## Cu_3/4H-SiC(0001) with each topmost Si atom capped by one H, unreacted adsorbed state
r²SCAN+rVV10 results
remark: this method missed its lab check; rests on an intact structure that is metastable against reacting with the surface
energy of the heaped or upright form less the flat-lying form: -0.33 eV

## gas-phase dissociative ionization e⁻ + SbH2Ph → SbHPh⁺ + H + 2 e⁻
CCSD(T)//ωB97X-D3(BJ) results
remark: not checked against measurements
0 K thermochemical threshold energy: 10.13 eV

## amorphous Ga2O3, H atom (of a hydroxyl; nearest O at 0.974 and 2.04 Å; its O has Ga at 1.89 Å (which has 4 O), Ga at 1.95 Å (5 O)) at interstitial H (charge -1; as a hydroxyl; nearest metals Ga at 2.5 Å, Ga at 2.5 Å, Ga at 2.6 Å, Ga at 2.7 Å and Ga at 2.7 Å)
HSE06 on r²SCAN geometries results
remark: such values missed their lab check, which had only other elements; a learned potential made the glass; metals trap two of the electrons, and in HSE06 such forms are almost never as stable as charge +1; includes a lasting rearrangement of the glass
C_Q(²H): 0.267 MHz
asymmetry ηQ of the quadrupole coupling tensor: 0.10

## aqueous reaction Si(OH)₃-OH + HF (Si-O bond cleavage), no further explicit waters, etchant at 1 mol/L, associative path
LC-ωPBE-D3(BJ)/SMD//B3LYP-D4 results
remark: this method missed its lab check
G(reactant complex) − G(separated reactants) at 25 °C: 6.5 kJ mol⁻¹
ΔG‡(TS1) vs. separated reactants (Si–F formation + H transfer, 25 °C): 96.1 kJ mol⁻¹
ΔG(separated reactants → intermediate adduct) at 25 °C: 7.2 kJ mol⁻¹
G(product complex) − G(separated reactants) at 25 °C: -28.8 kJ mol⁻¹

## hydroxylated monoclinic ZrO2(-111), with 4.5 bridging OH per nm², reaction [C4H8O]H* + Hf(NMe2)4 → [C4H8O]Hf(NMe2)3* + HNMe2 (Hf(NMe2)4 = tetrakis(dimethylamido)hafnium) at a full inhibitor layer of butanal (bound by butanal + H* → C4H9O*; 3.0 per nm²), less one molecule per cell,, 1.33 nm² cell
HSE06-D3(BJ)//r²SCAN+rVV10 results
remark: not checked against measurements; the separated products may be too high
ΔE, separated reactants → separated products: -1.31 eV

## Sn(OH)₄(H₂O)₂ + C₅H₈O₂ = Sn(C₅H₇O₂)(OH)₃(H₂O) + 2 H₂O (aqueous), ligand, in any protonation state: acetylacetonate
r²SCAN-D4/SMD//B3LYP-D4 with 12 explicit outer waters results
remark: not checked against measurements, and ωB97M-V/SMD's mean absolute error on binding constants is 1.8 log units
logarithm of the equilibrium constant (log_10 K) at 25 °C: 6.1

## an N vacancy near the interface of Si3N4 on Si(001), 0.1 Å into the Si from interface 1, total charge +2, reaction: H in the N vacancy → the vacancy + H on a nearby anion
r²SCAN + harmonic transition-state theory results
remark: one path at one site in one model; the products have a lower arrangement; only H's modes are counted; no tunnelling; not checked against measurements
reverse-rate isotope ratio, H over D, at T = 125 °C: 5.0
reverse-rate isotope ratio, H over D, at T = 400 °C: 2.6

## RuCl(CO)3 adsorbed on Ru(0001)
r²SCAN+rVV10//rev-vdW-DF2 results
remark: the same calculation in rev-vdW-DF2 missed its lab check
formation energy (reference states: Ru(s), CH₄(g), H₂O(g), HCl(g), H₂(g)): 2.30 eV

## amorphous hydrogenated silicon nitride (SiN:H) with 20 atomic percent hydrogen (simulation cell Si₄₄N₆₂H₂₆), one N2 molecule, at one cell's bottleneck, in a ring of 9 Si and 9 N atoms, centred 1.68 Å from the nearest atom of the undisturbed glass, closest contact N to H 2.06 Å, at the transition state
r²SCAN+rVV10 results
remark: the glass is a bond-switching model; for the intact gas, which may also react with the glass
net Bader charge on the molecule: -0.07 e
molecular bond length: 1.115 Å
largest shift in position of a host atom: 0.59 Å
glass strain energy: 0.46 eV

## the gas-phase dissociative electron attachment e⁻ + TiF(NH2) → Ti(NH2) + F⁻
ωB97M-V//ωB97X-D3(BJ) results
remark: not checked against measurements
0 K thermochemical threshold energy: 3.14 eV

## Rh(CH₃)Cl₂ adsorbed on the Al/Rh-terminated RhAl(110) surface
rev-vdW-DF2 results
Bader charge on the adsorbate (net): -1.25 e
ΔΦ upon adsorption (1 adsorbate per 1.01 nm²): 0.01 eV
largest harmonic frequency of the adsorbed species: 3089 cm^-1

## gas-phase reaction AlH(N(CH3)2)2 → AlH2(N(CH3)2) + CH3NCH2
transition-state theory on PBE0-D3(BJ) with Lindemann falloff results
remark: the same calculation in ωB97M-V missed its lab check on main-group rates; the saddle lies below the separated products
log10(k/s⁻¹) at 300 °C and 100 Pa N₂: -2.5

## OH-terminated α-cristobalite SiO₂(101) bearing 4.9 single Si–OH groups per square nanometer, B atom (in C6H19BHfN3O2; bonded to 2 O, and to O of the surface) of the adsorbed product of the step B-O-H* + Hf(NMe2)4 → B-O-Hf(NMe2)3* + HNMe2 (earlier: BCl3 binds at O-H and loses Cl as HCl, then H2O replaces the grafted group's Cl with OH, releasing HCl (twice)), adsorption density 0.61 nm⁻²
r²SCAN on r²SCAN+rVV10 geometries results
remark: the product may have lower forms; less sure, as electrons probably drifted into a level that the hole pulls down
B Bader charge (core-hole state, incl. hole charge): 2.10 e
extra electrons in the adsorbate's Bader volumes with the core hole relative to the ground state (overestimate of charge transfer): 0.43

## gaseous CBr2I⁻, singlet, anion of: dibromoiodomethyl radical
ωB97X-D3(BJ) results
ZPE correction: 0.119 eV

## zinc-blende indium monophosphide (F-43m), native indium interstitial, charge +2, spin 1/2, about Td symmetry, nucleus: In with 4 P at 2.54 to 2.64 Å, 5.26 Å from the atom with the most spin, mean of 4 alike
r²SCAN on HSE06 geometries results
atomic spin population (Voronoi partitioning): 0.056 electrons

## elementary step Hf(NH)Cl₄* → Hf(NH)Cl₃* + Cl* at the Hf/N-terminated (100) surface of HfN
r²SCAN+rVV10//rev-vdW-DF2 results
remark: this method puts whole depositions too far uphill; the program warned about an electronic state
energy change of the surface reaction, each species adsorbed on its own: -0.52 eV

## amorphous InGaZnO₄, O atom (neighbours Zn at 1.87 Å (which has 4 O), Zn at 1.97 Å (5 O), In at 2.04 Å (6 O)), pristine, quenched model 7, 1 eV broadening, energies calibrated against the measured ZnO peak
r²SCAN with half a core hole results
remark: not checked against measurements; a learned potential made the glass
maximum cross-section σ_max of the 1st of 4 O K-edge absorption peaks: 0.73 Mb
X-ray absorption cross-section σ at the 2nd of 4 O K-edge peaks: 0.94 Mb
peak absorption cross section σ_peak at the oxygen K edge (3rd peak out of 4): 1.05 Mb
σ_peak (O K-edge, peak 4 of 4): 0.55 Mb

## CHCHCCHC adsorbate on Co(0001)
RPBE//rev-vdW-DF2 results
remark: the same calculation in rev-vdW-DF2 missed its lab check
ΔE_form (ref. CH₄(g) and H₂(g)): 7.58 eV

## slab model of the orthorhombic Pca21 HfO₂ (001) surface (free-standing, 2 cation layers), polar direction c, per 26 Å² cell the positive surface gains 1 F⁻ and the negative has 1 O exchanged for 1 F, face signs follow the as-cut polarization
r²SCAN+rVV10 results
remark: not checked against measurements; the film left that phase as it relaxed, and what it became depends on the search
mean d(M–O_4c) at the P⁺ surface: 2.19 Å
average Bader charge of O_4c on the P+ surface: -1.34 e

## amorphous InGaZnO_x (In/Ga/Zn molar ratio 1/3/2), O atom (bonded to 2 Ga and 1 Zn; 3.29 Å from the defect) at interstitial H (charge +1; as a hydroxyl; nearest metals Zn at 2.4 Å, Zn at 2.5 Å, Ga at 2.6 Å, Zn at 2.7 Å and In at 2.7 Å)
LAK on r²SCAN geometries results
remark: such values missed their lab check; a learned potential made the glass; the sign means little, as η is near 1
electric quadrupole coupling constant C_Q of the O-17 nucleus: -4.80 MHz

## nitrogen-on-oxygen substitutional defect in amorphous indium-gallium-zinc oxide (In:Ga:Zn molar ratio of 10:1:1), mean across sites, EF at CBM, reservoirs ½N₂ and ½O₂
HSE06 (relaxed in HSE06) results
remark: a learned potential made the glass; not checked against measurements, and a related check on crystals missed
formation energy at charge -1: 4.26 eV

## bare AlN (10-10) substrate, Hf atom (in C6H18HfN3; bonded to 3 N, and to 2 N of the surface) of the adsorbed product of the step Hf(NMe2)4 → Hf(NMe2)3* + NMe2*, adsorption density 1.08 nm⁻²
PBEsol ΔSCF on r²SCAN+rVV10 geometries results
remark: not checked against measurements; the product may have lower forms; less sure for a transition metal in a compound
Hf 4f7/2 core-level shift referenced to Hf bound to 4 N in gaseous TDMAH: 0.87 eV

## wurtzite-structure AlN with 33.3% of its cation sites occupied by Lu, (0001) thin film, in-plane biaxial strain -3%, one Al₃₂Lu₁₆N₄₈ quasirandom supercell, homogeneous ferroelectric switching along the path through the planar h-BN-like configuration
HSE06 on r²SCAN+rVV10 geometries results
calculated energy gap (at the transition state): 3.34 eV

## elementary step CCCHO* + * → CCCO* + H* on Cu(111)
RPBE//rev-vdW-DF2 results
forward barrier Ea,fwd, referenced to the adsorbed reactant: 1.02 eV